{"formula": "CaLuO(BO3)", "sg": "Pnma", "case": "at 300 K", "xc": "r2SCAN meta-GGA", "3rd-order/2nd-order force ratio in percent for thermal displacements with classical statistics": 14, "% of heat-carrying phonon scattering from 4ph processes": 12, "Wigner coherence term as a percentage of total κL": 13}
{"formula": "CdIn4P4Se", "sg": "R3m", "case": "at 300 K", "xc": "r²SCAN+rVV10", "3rd-order/2nd-order force ratio in percent for thermal displacements with classical statistics": 18, "% of heat-carrying phonon scattering from 4ph processes": 23, "Wigner coherence term as a percentage of total κL": 1}
{"formula": "CeNF", "sg": "P4/nmm", "case": "at 300 K", "xc": "r2SCAN meta-GGA", "3rd-order/2nd-order force ratio in percent for thermal displacements with classical statistics": 12, "% of heat-carrying phonon scattering from 4ph processes": 7, "Wigner coherence term as a percentage of total κL": 3}
{"formula": "Ba2CuZnO2Se2", "sg": "P3m1", "case": "at 300 K", "xc": "r2SCAN meta-GGA", "3rd-order/2nd-order force ratio in percent for thermal displacements with classical statistics": 25, "% of heat-carrying phonon scattering from 4ph processes": 10, "Wigner coherence term as a percentage of total κL": 4}
{"formula": "In2CrTeO8", "sg": "Cmmm", "case": "at 300 K", "xc": "r2SCAN meta-GGA", "3rd-order/2nd-order force ratio in percent for thermal displacements with classical statistics": 14, "% of heat-carrying phonon scattering from 4ph processes": 6, "Wigner coherence term as a percentage of total κL": 2}
{"formula": "KBaB5O9", "sg": "P21/c", "case": "at 300 K", "xc": "r2SCAN meta-GGA", "3rd-order/2nd-order force ratio in percent for thermal displacements with classical statistics": 13, "% of heat-carrying phonon scattering from 4ph processes": 21, "Wigner coherence term as a percentage of total κL": 22}
{"formula": "Sr2PtRuO6", "sg": "C2/m", "case": "at 600 K", "xc": "r2SCAN meta-GGA", "3rd-order/2nd-order force ratio in percent for thermal displacements with classical statistics": 24, "% of heat-carrying phonon scattering from 4ph processes": 15, "Wigner coherence term as a percentage of total κL": 13}
{"formula": "ZnPdScO4", "sg": "C2/c", "case": "at 600 K", "xc": "r2SCAN meta-GGA", "3rd-order/2nd-order force ratio in percent for thermal displacements with classical statistics": 25, "% of heat-carrying phonon scattering from 4ph processes": 10, "Wigner coherence term as a percentage of total κL": 6}